Q: What does optB88-vdW//rev-vdW-DF2 give for adsorbed SiH₂CH₃ on the silicon-terminated (110) surface of Mo₃Si already bearing 7.4 CH₃ per square nanometer (cell cross-section 1.35 nm^2) (remark: the same calculation in rev-vdW-DF2 missed its lab check on clean surfaces; the layer has a lower arrangement that the search missed)?
A: The formation energy referenced to gas-phase CH₄, SiH₄ and H₂ is -0.07 eV and the adsorption energy relative to that on the clean surface (positive = destabilized) is 0.82 eV.

Task: estimate the ωB97M-V/SMD//B3LYP-D4 result for Ge–Si bond oxidation in GeHF₂-SiH₃ (SiGe cluster model) by aqueous H₂O₂ (with 3 extra water molecules treated explicitly, 1 mol L⁻¹ etchant, oxidation via a multistep mechanism) (remark: this method missed its lab check).
Answer: Gibbs energy of the third transition state relative to the separated reactants (Ge-O forms, O-O breaks and 2 H transfers, 25 °C) 76.9 kJ/mol

Q: What does finite-field PBEsol give for those unreacted O-H bonds that were held in place (5 per cell) around the step O-Si(SiCl3)Cl2* + H2O → O-Si(SiCl3)Cl(OH)* + HCl (earlier: Si2Cl6 binds at O-H and loses Cl as HCl; SiCl3 = trichlorosilyl) on amorphous InGaZnO4 with 6.9 OH per nm² (1.2 nm² cell) (remark: not checked against measurements; one small patch, and a learned potential made the glass; another conformer than in r2SCAN+rVV10; each bond is taken as a local mode)?
A: The total infrared stretching intensity before the reaction step, polarised perpendicular to the surface is 102 km/mol.

Q: What does r2SCAN give for Si on Hf's site next to interstitial O in HfZrO4 [Pc] (polar orthorhombic phase, Hf and Zr in alternate (001) planes, charge +2, at a 4-fold site of O, C1 symmetry, local vibrational mode: the 2nd highest of 5)?
A: The fractional contribution to the kinetic energy of the mode from one oxygen atom located 1.63 Å from the defect silicon is 0.39, the fraction of the mode's kinetic energy localized on the defect's Si atom is 0.39, the fractional contribution to the kinetic energy of the mode from one oxygen atom located 1.65 Å from the defect silicon is 0.11 and the fractional contribution to the kinetic energy of the mode from one oxygen atom located 1.64 Å from the defect silicon is 0.02.

Q: What does r2SCAN+rVV10 on r2SCAN geometries give for an extra Zn atom in hydrogenated amorphous silicon, with 10% H (Fermi level at mid-gap) (remark: not checked against measurements; a learned potential made the glass; no lower charge was tried)?
A: The most stable charge state is 0.00 e.

Q: What does HISS give for an O vacancy with added H near the interface of SiO₂ on the polar faces of GaN (2.5 Å deep in a-SiO₂ on Ga-face GaN (0001), interface 1) (remark: one site in one model; the passivant doesn't stay bonded at the defect; the defect moves or rebonds away from this site; the same calculation in HSE06 missed its lab check)?
A: The trap energy E_T − E_V for the +3/+1 transition, with respect to the GaN valence band is 1.90 eV.

Q: What does HSE06 give for F on O's site next to Ti on Hf's site in HfO2 [Pca21] (charge -1, spin 1, on the O site with 3 Hf at a mean 2.10 Å, about C1 symmetry, nucleus: Hf with 7 O at 2.06 to 2.22 Å, 3.37 Å from the atom with the most spin) (remark: hardly checked against measurements for such a metal; the electron may be partly the host's own; the isotropic part lacks core polarization)?
A: The A_iso(¹⁷⁷Hf) is 4.19 MHz and the ¹⁷⁷Hf dipolar HFC A_dip (A∥ = A_iso + 2A_dip) is -0.14 MHz.

Q: What does r2SCAN give for a free-standing (101) slab, 1.16 nm thick, of Al₃Hf [I4/mmm] (tI8 D0₂₂ lattice, 13-layer slab cut 0.90 Å above the next Al layer, Al termination top and bottom, at 300 K, current parallel to [010], sphere-projected per atom) (remark: partly reconstructed from the ideal cut)?
A: The fraction of the ballistic conductance carried by layer 7 from the top (Hf) is 21.9 %.

Task: estimate the r2SCAN with semicore states result for a Ga atom (bonded to 4 O at 1.83 to 1.89 Å) (the higher in coupling of 2 such) in amorphous Ga-Zn oxide (Ga:Zn = 5:1) (defect-free, quenched sample 3) (remark: such values missed their lab check; a learned potential made the glass).
Answer: ⁷¹Ga QCC (C_Q) 25.3 MHz

Q: What does transition-state theory on r2SCAN+rVV10 with PBEsol's prefactor give for a lone Co adatom at a square-microfaceted A step on Pd(111) (remark: this method missed its lab check on barriers; the adatom is metastable, as it's lower once it enters or rearranges the surface; the slab's magnetism may be an artefact)?
A: The hop frequency per pathway on the terrace at 25 °C is 3.1e+10 s⁻¹ and the hop frequency per pathway on the terrace at 100 °C is 7.7e+10 s⁻¹.

Q: What does r2SCAN give for an O atom (bonded to 2 Ga and 2 Zn; 3.05 Å from the defect) at interstitial H (charge -1; as a hydroxyl; nearest metals Ga at 2.4 Å, Ga at 2.6 Å, Zn at 2.7 Å, Ga at 2.8 Å and In at 3.0 Å) in amorphous 1:4:1 indium-gallium-zinc oxide (remark: such values missed their lab check; a learned potential made the glass; it may ionize in a larger cell; metals trap two of the electrons, and in HSE06 such forms are almost never as stable as charge +1)?
A: The C_Q(¹⁷O) is 1.42 MHz and the asymmetry η_Q of the quadrupole coupling tensor is 0.50.

Q: What does r2SCAN give for an indium-on-phosphorus antisite defect in ZB InP (q = +4)?
A: The QTAIM charge of a single In atom 0.9 Å away from the defect centre is 0.37 e, the average net Bader charge of 3 indium atoms at a distance of 2.9 Å from the defect centre is 0.72 e, the average net Bader charge of 3 phosphorus atoms at a distance of 3.5 Å from the defect centre is -0.87 e, the QTAIM charge of a single In atom 4.0 Å away from the defect centre is 0.77 e, the average net Bader charge of 3 indium atoms at a distance of 4.3 Å from the defect centre is 0.83 e and the average net Bader charge of 2 phosphorus atoms at a distance of 4.4 Å from the defect centre is -0.78 e.

Q: What does r2SCAN+rVV10//rev-vdW-DF2 give for the dissociation of adsorbed TiBr₄ into adsorbed TiBr₃ and Br on the H-covered, Al-terminated Al₃Ti(110) surface (17.1 H nm⁻²) (cell cross-section 1.4 nm^2) (remark: the same calculation in rev-vdW-DF2 missed its lab check on clean surfaces' barriers; the layer rearranges into a higher form than its reference, and a lower one may exist; the search may have missed a lower arrangement of the layer; any barrier to entering the layer is left out)?
A: The transition-state energy relative to the gas-phase reactant is -0.85 eV.

Task: estimate the transition-state theory on HSE06-D3(BJ)//r2SCAN+rVV10 with a ωB97M-V cluster correction result for the etch step (*N)2(*NH)SiF + HF(g) → (*N)2SiF2···*NH2 (HF adding across the Si-N back bond (to *NH), with a neighbouring group of the surface as the proton's relay) on (0001) surface of β-Si₃N₄ terminated by OH (6.0 nm⁻²) and NH (6.0 nm⁻²) (supercell cross-section 1.50 nm²) (remark: r2SCAN+rVV10 missed its lab check on barriers; the surface is metastable, as it has a lower form).
Answer: log base 10 of the per-second reaction rate constant of the adsorbed species at 25 °C -10.7, log base 10 of the per-second reaction rate constant of the adsorbed species at 250 °C -1.0 and log base 10 of the per-second reaction rate constant of the adsorbed species at 600 °C 4.1

Task: estimate the DD-PBE0 on HSE06 geometries result for Si on Ga's site next to Ti on Ga's site in beta-Ga2O3 [C2/m] (charge +1, spin 1/2, on the Ga site with 4 O at a mean 1.84 Å and the Ga site with 6 O at a mean 2.00 Å, about Cs symmetry, nucleus: Ga with 4 O at 1.82 to 1.86 Å, 3.3 Å from the atom with the most spin, mean of 2 alike).
Answer: ⁶⁹Ga nuclear quadrupole coupling eQV_zz/h 13.8 MHz and ∫(ρ↑ − ρ↓) dV over the atom's Voronoi cell 0.003 electrons

Task: estimate the LAK on r2SCAN geometries result for a Ga atom (bonded to 5 O; 3.91 Å from the defect) (the higher in coupling of 2 such) at an O vacancy holding two H (charge +2; as one H on metal and a hydroxyl; the missing O was bonded to 1 In and 2 Ga; nearest metals Ga at 1.9 Å, In at 2.1 Å, Ga at 2.5 Å, In at 3.1 Å and Ga at 3.5 Å) in amorphous 2:3:1 indium-gallium-zinc oxide (remark: such values missed their lab check; a learned potential made the glass).
Answer: ⁷¹Ga QCC (C_Q) 18.6 MHz

Q: What does r2SCAN give for (100) cleavage with Cr replacing Cu atoms at the fracture plane in Cu [Fm3̄m] (3.92 Cr atoms/nm² (1 per 4 primitive surface cells), charge-neutral supercell, cleaved between atomic layers 1.79 Å apart)?
A: The decohesion stress at 2.2 Å opening without atomic relaxation is 4.87 GPa.

Q: What does RPBE//rev-vdW-DF2 give for the reaction cyclo[C(CH2CH3)CH2CH2CHCH]* → EtCpH* + H* on Al-terminated Ni2Al3(10-11) (EtCpH: 1-ethylcyclopentadiene)?
A: The activation energy (E_a) relative to the adsorbed reactant state is 1.15 eV.

Q: What does rev-vdW-DF2 give for an ordered monolayer of the amine C12H27N (R-NH2 → RNH2*, R = dodecyl) on bare CoSi2(111), ending in a Si-Co-Si trilayer (5.47 molecules per nm², 2 per cell) (remark: not checked against measurements; not every molecule is bonded to the surface)?
A: The energy change per molecule on reaction of the gas with the uncoated surface (negative if energy is released) is -1.00 eV and the reaction energy per unit area relative to the uncoated surface and gas-phase molecules (negative = favorable) is -5.5 eV/nm².

Q: What does HSE06 give for a complex of a nitrogen dopant on an oxygen site and a nitrogen dopant on an oxygen site in cubic Y₂O₃ [Ia3̄] (charge -1, spin 1/2, about C2 symmetry, nucleus: Y with 5 O at 2.24 to 2.37 Å and 1 N at 2.28 Å, 2.28 Å from the atom with the most spin, mean of 2 alike) (remark: this charge is never the stable one; the isotropic part lacks core polarization)?
A: The isotropic hyperfine constant a of yttrium-89 is 4.03 MHz and the axial component b of the ⁸⁹Y hyperfine tensor (where A∥ = a + 2b) is -0.30 MHz.

Task: estimate the RPBE//rev-vdW-DF2 result for the reaction Ir(EtCp)(cod)* + O* → Ir(cod)* + cyclo[C(CH2CH3)(O)CHCHCHCH]* on Ir(100) (cod: 1,5-cyclooctadiene) (remark: this method puts whole depositions too far uphill).
Answer: reaction energy for separately adsorbed reactants and products -2.67 eV

Task: estimate the ωB97M-V/SMD//B3LYP-D4 with 12 explicit outer waters result for the aqueous deprotonation with ligand loss [Sn(C₃H₃O₄)(H₂O)₃]⁺ → [Sn(C₃H₂O₄)(H₂O)₂] + H₂O + H⁺ (ligand, in any protonation state: malonate) (remark: this method missed its lab check; the method's mean absolute error on like measurements is 1.6 log units).
Answer: acidity constant pK_a at 25 °C 2.3 and Δ_rG⦵(25 °C) 12.9 kJ/mol

Task: estimate the HSE06 result for a complex of a manganese dopant on a gallium site and a phosphorus dopant on a nitrogen site in wurtzite GaN [P6₃mc] (charge +2, spin 1, about C3v symmetry, nucleus: Mn with 3 N at 1.80 Å and 1 P at 2.16 Å, part of the defect and with the most spin) (remark: transition-metal guests' couplings missed their lab check; the orbital term is left out, and may be large).
Answer: principal value of A(⁵⁵Mn) with the smallest absolute value 30.6 MHz, principal value of A(⁵⁵Mn) with the second-largest magnitude -93.7 MHz, largest-magnitude principal value of the ⁵⁵Mn hyperfine tensor -93.7 MHz and ⁵⁵Mn A_iso (core-polarisation contribution) -290 MHz

Task: estimate the DD-RSH-CAM result for a barium dopant on a germanium site in rutile GeO₂.
Answer: Ba–O nearest-neighbour bond length for charge +1 2.19 Å, Δr(Ba) from the lattice site, q = +1 0.41 Å, Ba–O nearest-neighbour bond length for charge 0 2.17 Å, Δr(Ba) from the lattice site, q = 0 0.50 Å, Ba–O nearest-neighbour bond length for charge -1 2.16 Å and Δr(Ba) from the lattice site, q = -1 0.49 Å

Task: estimate the PBE0-D3(BJ)//ωB97X-D3(BJ) result for the gas-phase dissociative ionization e⁻ + Hf(NMe2)3(OMe) → Hf(NMe2)2(OMe) + NMe2⁺ (rearranged) + 2 e⁻ (remark: not checked against measurements).
Answer: E_th (thermochemical, 0 K) 9.79 eV

Q: What does r2SCAN with HSE06 band edges give for an interstitial chromium atom in Si₂CN₄ [Aea2] (chemical potentials referenced to the elemental phases) (remark: a lower state may be missing; not checked against measurements)?
A: The formation energy (E_F = E_g/2) is 2.11 eV and the equilibrium charge state for a mid-gap Fermi level is 1 e.

Q: What does DD-RSH-CAM + a hydrogenic model with r2SCAN's band mass give for a bromine dopant on a sulfur site in hexagonal CdS (remark: this method missed its lab check)?
A: The ε(+/0) − E_v is 2.78 eV and the E_c − ε(+/0) is 0.03 eV.
Experimentally, CdS (P63mc) has a defect level below the conduction band of 32.5 meV, or 0.0325 eV (for Br, donor, S site) and a defect level below the conduction band of 0.03 eV (for Br, donor, on S site).

Task: estimate the ωB97M-V/SMD//B3LYP-D4 result for the Ti–N hydrolysis step in wet etching of surface-oxidized titanium nitride by pure water (TiF₃-NH₂ cluster) (hydrolyzed in pure water, 3 more waters included explicitly) (remark: this method missed its lab check; the change with temperature is unreliable; the metal has fewer neighbors than in many solids, so may react far more easily than its film; the metal may hold too few waters; ωB97M-V's barriers on metals are below measured ones).
Answer: Gibbs free energy barrier at 80 °C (largest rise from the reactants or any preceding minimum) 51.2 kJ/mol, log10 of the pseudo-first-order Eyring rate constant per bond in s⁻¹ at 80 °C in pure water 5.3, Gibbs free energy barrier at 160 °C (largest rise from the reactants or any preceding minimum) 52.7 kJ/mol and log10 of the pseudo-first-order Eyring rate constant per bond in s⁻¹ at 160 °C in pure water 6.6

Q: What does RPBE give for S migration along the coincidence-lattice interface of Cu(111) with Si-terminated 3C-SiC(111) (coincidence-site match of 13:9 surface cells, θ = 13.9°, SiC strain -1.4%, -1.4%) (remark: the same calculation in r2SCAN missed its lab check; an idealized interface)?
A: The relative energy of substitutional S, referenced to the most stable S state there is 0.00 eV, the energy of the S–vacancy pair on the Cu lattice sites above the S ground-state configuration there is 0.71 eV and the energy of the S interstitial/interstitialcy relative to the lowest-energy S configuration there is 1.41 eV.

Task: estimate the HSE06 result for Ni on Ge's site in diamond-cubic Ge [Fd-3m] (in its lowest form at each charge) (remark: the spin is unsure; a charge isn't stable at this strain).
Answer: strain-induced change in formation energy of the defect in charge state 0, most favourable orientation, (001) biaxial strain of -2% -196 meV and strain-induced change in formation energy of the defect in charge state 0, most favourable orientation, (001) biaxial strain of +2% -58 meV

Task: estimate the PBEsol result for Mg at the (11-22)[1-100] symmetric tilt grain boundary in hcp Ru (one solute atom per 0.95 nm²) (remark: only its sign in r2SCAN was checked against measurements).
Answer: ΔW_sep per solute atom (Rice-Wang), as-cleaved solute site, negative for embrittlement -1.65 eV

Q: What does r2SCAN+rVV10//rev-vdW-DF2 give for CH₃C(O)O on the (100) surface of rhodium (remark: the same calculation in rev-vdW-DF2 missed its lab check)?
A: The formation energy referenced to gas-phase CH₄, H₂O and H₂ is 1.42 eV.